Calculated properties

tetragonal Ag1 F6 Pd1 Rh1 (P42nm, No. 102) was studied in r2SCAN meta-GGA, where its fluorine 2p occupation number per atom equals 5.6 and its normalized first moment of the occupied F 2p projected density of states about the VBM equals -4.97 eV.
Within r2SCAN meta-GGA, LiCu6Al6 (Immm) is found to have a copper 3d occupation number per atom of 9.7, a mean energy of the filled copper 3d states measured from the Fermi level of -3.98 eV, an aluminum 3p occupation number per atom of 2.5 and a mean energy of the filled aluminum 3p states measured from the Fermi level of -3.90 eV.
BaSrSnBr6 (P42nm) was studied in r2SCAN+rVV10, where its barium 5p occupation number per atom equals 6.0, its normalized first moment of the occupied Ba 5p projected density of states about the VBM equals -11.87 eV, its tin 5s occupation number per atom equals 2.0, its normalized first moment of the occupied Sn 5s projected density of states about the VBM equals -4.63 eV, its tin 5p occupation number per atom equals 1.4 and its bromine 4p occupation number per atom equals 5.7.
Within r2SCAN+rVV10, monoclinic Fr2 Se1 Sn1 Te2 (C2/m, No. 12) is found to have a tin 5s occupation number per atom of 1.3, a normalized first moment of the occupied Sn 5s projected density of states about the VBM of -7.51 eV, a tin 5p occupation number per atom of 2.2, a tellurium 5s occupation number per atom of 1.8, a normalized first moment of the occupied Te 5s projected density of states about the VBM of -9.72 eV and a tellurium 5p occupation number per atom of 4.8.